Cs adsorbed on free-standing single-layer 2H-WS2 by r2SCAN+rVV10 + spin-orbit coupling (remark: a shallow level, mostly set by the cell's size; depends on the cell's size; such values missed their lab check) => transition level ε(+1/0) measured from the VBM 1.35 eV, transition level ε(+1/0) measured down from the CBM 0.36 eV, CTL (+1/0) w.r.t. vacuum -4.37 eV
crystalline germanium (Fd-3m) with 2.0×10²⁰ cm⁻³ of indium impurities occupying 0.463% of the lattice sites, periodically repeated neutral dopants, lattice constants fixed at the undoped r2SCAN values, no SOC, L-point conduction band edge by TASK on r2SCAN geometries (remark: not checked against measurements) => E_VBM − E_F (pristine host, rigid bands, equal hole concentration) 0.170 eV, N(E_F) of the undoped host with rigid bands at the same hole concentration 1.9e+21 per eV per cm³
N DB with three Ga back bonds near the SiO2/GaN interfaces on the polar faces, 1.1 Å deep in GaN, interface 2, N-face (000-1) GaN/SiO2 by HISS (remark: one site in one model; shallow levels aren't counted) => thermodynamically stable charge state for E_F at the GaN valence band maximum 0.00 e, stable charge state for the Fermi level at the GaN conduction band minimum -1 e
CH2CO_ads on nickel (111) by detailed balance with unit sticking on optB88-vdW//rev-vdW-DF2 (remark: the same calculation in rev-vdW-DF2 missed its lab check on binding energies) => log10(k_des/s⁻¹) at 200 °C 3.8, log10(k_des/s⁻¹) at 300 °C 6.2, log10(k_des/s⁻¹) at 400 °C 7.8
intermediate in the aqueous cleavage of the Si-N bond of Si(NHSiH3)2(OH)-NHSiH3 (a cluster model of silicon nitride) by F⁻ with NH4⁺, 3 further explicit waters, etchant at 1 mol/L, its parts already together, associative path; at this point: adduct by B3LYP-D4/C-PCM => Si–N distance to the leaving group 2.022 Å, d(Si–F) of the new bond 1.737 Å, ∠(new bond, bond to LG) 179 degrees
amorphous InGaZnO4 of low density (4.75 g/cm³), O atom (bonded to 1 In, 1 Ga and 2 Zn; 2.62 Å from the defect) at an O vacancy holding one H (charge -1; as H on metal; the missing O was bonded to 1 In, 1 Ga and 2 Zn; nearest metals Zn at 1.7 Å, Ga at 2.0 Å, Zn at 2.3 Å, In at 2.5 Å and Zn at 3.2 Å) by DFT-r2SCAN (remark: such values missed their lab check; a learned potential made the glass; it may ionize in a larger cell; metals trap two of the electrons, and in HSE06 such forms are almost never as stable as charge +1) => ¹⁷O quadrupole coupling C_Q (eQV_zz/h) 2.84 MHz, asymmetry parameter of the nuclear quadrupole interaction 0.28
gaseous ZrCl3(NC4H8)⁻, doublet, anion of: trichloro(pyrrolidino)zirconium by ωB97X-D3(BJ) => Hirshfeld atomic charge of Zr 0.38 e, minimum Hirshfeld atomic charge q(Cl) -0.36 e, highest Hirshfeld charge on any Cl atom -0.35 e, Hirshfeld charge on the pyrrolidino ligand -0.30 e, Hirshfeld spin population ρ_spin(Zr) 0.82, Hirshfeld spin on each Cl 0.04
reaction Ni(CH2CHCH2)(Cp)* → Ni(CH2CHCH)(Cp)* + H* on Ni/Si-terminated NiSi(111) precovered with 2.6 Si per nm², surface cell area 1.16 nm² by harmonic transition-state theory on optB88-vdW//rev-vdW-DF2 (remark: the same calculation in rev-vdW-DF2 missed its lab check on clean surfaces' barriers; may be too fast, as any rise to the separated fragments isn't counted) => log10(k_f/s⁻¹) at 200 °C 3.6, log10(k_f/s⁻¹) at 300 °C 5.3, log10(k_f/s⁻¹) at 400 °C 6.5, log10 of the reactive sticking coefficient at 300 °C 0.0
gas-phase reaction P(NEtMe)3 → P(NEtMe)2 + NEtMe by a collision-limit estimate on ωB97M(2)//PBE0-D3(BJ) (remark: not checked against measurements) => upper-limit estimate of log10(k_∞ / s⁻¹) at T = 200 °C -11.2, upper-limit estimate of log10(k_∞ / s⁻¹) at T = 300 °C -5.6, upper-limit estimate of log10(k_∞ / s⁻¹) at T = 400 °C -1.6
nitrided GeO2 on Ge(001), Ge atom (bonded to 2 N at 1.87 to 1.88 Å and 2 Ge at 2.46 to 2.57 Å; 0.8 Å into the Ge from the interface) in a stack by HSE06 ΔSCF (remark: atoms' shifts narrowly missed their lab check; one small model of the interface) => Ge 2p CLS vs. mean BE inside the Ge 0.76 eV
ferroelectric orthorhombic hafnium dioxide, hydrogen interstitial paired with substitutional nitrogen on the oxygen site (H_i–N_O), charge 0, at a 3-fold site of O, C1 symmetry, local vibrational mode: the 3rd highest of 3, a bend or wag of H across its bond to N by DFT-r2SCAN (remark: may lie within the host's longitudinal optical band) => ω_harm 824 1/cm, harmonic LVM frequency (defect nitrogen as ¹⁵N instead of ¹⁴N) 822 1/cm
ScCp adsorbed on Sc/Si-terminated ScSi(010) (axes c < a < b) by rev-vdW-DF2 (remark: this method missed its lab check; the program warned about an electronic state) => E_form (ref. Sc(s), CH4(g), H2(g)) 4.53 eV
AsF5 in the solid state, molecular crystal, space group P63/mmc, Z = 2 in the primitive cell by rev-vdW-DF2 => crystal density 3.079 g cm⁻³, lattice constant a 5.767 Å, lattice constant c 6.363 Å, lowest Γ-point optical phonon wavenumber 13 1/cm
threefold-coordinated As with a dangling bond (bonded to one Al, one Ga and one In) near the interface of Al2O3 on As-terminated (001) In0.5Ga0.5As, interface 2: In0.5Ga0.5As(001)/Al2O3, lower In0.5Ga0.5As face, As termination, 0.8 Å into In0.5Ga0.5As by DFT-HSE06 (remark: one site in one model; a metastable level; the carrier is trapped on other atoms nearby; this method failed its lab check on Si and SiC) => vertical CTL from q = 0 to q = -1 with respect to the In0.5Ga0.5As VBM 0.94 eV, reorganisation energy released in charge state -1 after vertical charge transition from 0 0.66 eV, ΔQ between the relaxed geometries of charge states 0 and -1 11.6 amu^½ Å
gas-phase reaction Mo(OMe)4 → Mo(OMe)3 + OMe by a collision-limit estimate on ωB97M(2)//PBE0-D3(BJ) (remark: not checked against measurements; a ground state's spin is unsure) => upper-limit estimate of log10(k_∞ / s⁻¹) at T = 200 °C -16.6, upper-limit estimate of log10(k_∞ / s⁻¹) at T = 300 °C -10.2, upper-limit estimate of log10(k_∞ / s⁻¹) at T = 400 °C -5.8
bare, unpassivated (110) RuAl, C atom (in CH3; bonded to 3 H, and to 2 Ru of the surface) of reacted SiMe3(NHSiMe3) (split into C5H16NSi2 (on Ru) and CH3 (on Ru)), surface coverage 1.00 nm⁻² by PBEsol ΔSCF on r2SCAN+rVV10 geometries (remark: not checked against measurements; other products may be lower) => core-level C 1s binding-energy shift (relative to C bonded to 3 H and Si in gaseous SiMe3(NHSiMe3), after adding the adsorbate-free surface's work function) -0.89 eV
tetragonal (P42/nmc) ZrO2 with Sr on 3.12% of the cation sites and compensating vacancies on 1.56% of the O sites, clamped to the polar phase's (001) plane at 0% biaxial strain, in its own lowest orientation, one quasi-random Zr31SrO63 cell by r2SCAN+rVV10 (remark: not checked against measurements) => calculated band-gap energy (counting any defect levels) 4.36 eV
alpha-trisilicon tetranitride, substitutional potassium on the silicon site (KSi), Wyckoff 6c, CN = 4 (N), d_avg = 1.74 Å by r2SCAN with HSE06 band edges (remark: a further charge may be stable) => max. stable charge state q 0.00 e, lower end of the stable charge-state range -3 e
In-Ga-Zn oxide (amorphous, 3:1:2 metal atomic ratio), In atom (bonded to 5 O at 2.08 to 2.32 Å), defect-free quenched configuration #2 by LAK on r2SCAN geometries (remark: such values missed their lab check, which had only other elements; a learned potential made the glass) => ¹¹⁵In nuclear quadrupole coupling constant (C_Q) 389 MHz
aluminium nitride (AlN), nitrogen self-interstitial paired with the hydrogen interstitial (N_i–H_i), charge -2, Cs symmetry, local vibrational mode: the 2nd highest of 4 by DFT-r2SCAN => ω_harm 1381 1/cm, harmonic wavenumber for a supercell of 72 lattice sites with single-k-point sampling 1388 1/cm
electron-impact ion-pair formation from gas-phase CoHF giving CoH⁺ and F⁻ by ωB97M-V//ωB97X-D3(BJ) (remark: not checked against measurements) => thermodynamic energy threshold E_thr at 0 K 9.65 eV
In-Ga-Zn oxide (amorphous, 1:1:4 metal atomic ratio), O atom (bonded to 1 In, 1 Ga and 1 Zn; 3.24 Å from the defect) at an O vacancy holding two H (charge +2; as one H on metal and a hydroxyl; the missing O was bonded to 2 Ga and 1 Zn; nearest metals Ga at 1.8 Å, Zn at 1.9 Å, Ga at 2.0 Å, Ga at 3.2 Å and Ga at 3.4 Å) by DFT-r2SCAN (remark: not checked against measurements; a learned potential made the glass; without the cell's charged background, about 0.2 eV higher per unit of positive charge; with the core hole its sign may differ) => O 1s BE shift (initial state only) vs. mean O BE of the defect-free film -0.28 eV, initial-state contribution to the O 1s binding energy shift, referenced to the same atom with no defect present 0.03 eV
C3H5NO3²⁻ dissolved in water, singlet; ligand, in any protonation state: L-serinate by B3LYP-D4/C-PCM with no outer waters => maximum harmonic frequency ω_max 3538 1/cm
wurtzite GaN (P63mc), Ge on Ga's site, charge +1, no free-carrier scattering, 1e20 defects/cm³, 300 K, relaxation-time approximation by r2SCAN + T-matrix and Boltzmann transport (remark: this method missed its lab check on dopants that give free carriers; the defect's scattering is probably a little low) => vibrational frequency below which modes carry 50% of the phonon heat flux 3.0 THz, Λ_ph at 50% cumulative κ_ph 500 nm
Si dangling bond (O_3≡Si•) near the nitrided SiO2/Si(110) interface, 6.1 Å into the amorphous SiO2 from interface 1, total charge 0, reaction: Si• + H2 → Si-H + H by LC-ωPBE + transition-state theory with a kT/h prefactor (remark: one path at one site in one model; the same calculation in HSE06 missed its lab check) => decadic logarithm of the forward rate constant in 1/s, corrected for zero-point energy, at 125 °C 7.9, decadic logarithm of the forward rate constant in 1/s, corrected for zero-point energy, at 400 °C 10.2, log10 of the ZPE-corrected reverse rate constant in s⁻¹ at 125 °C 10.6, log10 of the ZPE-corrected reverse rate constant in s⁻¹ at 400 °C 11.8
interstitial O at the (8 -9 1 5)/(4 -3 -1 -15) asymmetric grain boundary (86°) of hcp Ru, rank 136 among 143 sites, lowest MLIP energy first, solute density 0.97 nm⁻² by DFT-r2SCAN (remark: not checked against measurements) => segregation energy relative to the most stable bulk Ru site (negative = bound) -0.15 eV
CuAu-I ordered InGaAs2 (P-4m2), Sb migration by the vacancy mechanism, an ordered alloy, path: the lowest for long-range travel, on As's site, paired with a vacancy of As, charge +1 by DFT-HSE06 (remark: a rival form or path lies close; not checked against measurements) => lowest eigenvalue of the saddle-point elastic dipole tensor relative to the orientation-averaged ground state (positive for lattice expansion) -5.3 eV, middle principal value of the elastic dipole difference between the transition state and the orientational average of the ground state, positive for expansion 2.4 eV, maximum eigenvalue of the elastic dipole difference P_saddle − ⟨P_gs⟩, with ⟨ ⟩ the average over orientations (positive = expansive) 5.6 eV
Hf0.5Zr0.5O2 in the tetragonal P42/nmc phase, epitaxially strained to the (011) plane of the polar phase at +1% biaxial strain, in its own lowest-energy orientation, single Hf16Zr16O64 SQS by DFT-r2SCAN (remark: not checked against measurements) => shortest pseudocubic lattice parameter 5.070 Å, intermediate pseudocubic lattice parameter 5.070 Å, largest pseudocubic lattice parameter 5.319 Å
PO adsorbed on Pt(111) by rev-vdW-DF2 (remark: this method missed its lab check) => formation energy referenced to gas-phase H2O, PH3 and H2 -2.30 eV
unsupported 6-cation-layer ZrO2 (010) slab cleaved from the antipolar Pbca phase, indices defined for lattice constants 10.1, 5.3, 5.1 Å, nothing adsorbed by r2SCAN+rVV10 (remark: not checked against measurements) => surface energy per unit area (mean of both faces) 1.98 J/m2, relative energy ΔE referenced to monoclinic P21/c bulk 547.0 meV per cation, ΔE_bulk of the parent phase relative to the m-phase (P21/c) 21.0 meV per cation, magnitude of the vacuum potential step across the slab 0.00 eV
diamond(111), with one H on each top C atom, band of the umbrella of CH3 bonded to Si (mixed with the bend of CH bonded to three C; 2 modes per cell) at the reacting site after the step C-H* + SiMe3(NMe2) → C-SiMe3* + HNMe2, 0.9 nm² cell by rev-vdW-DF2 (remark: not checked against measurements; the product may have lower forms) => per-cell infrared absorption intensity for light polarized normal to the surface 6.2 km/mol
H/Co(0001) (θ = 1 ML, fcc hollows), butanethiol adsorbed, 0.84 nm² slab cell, gas phase at 10 Pa by transition-state theory on optB88-vdW//r2SCAN+rVV10 (remark: not checked against measurements) => log10 θ_mol,eq (fractional, non-reactive) at 250 °C -6.7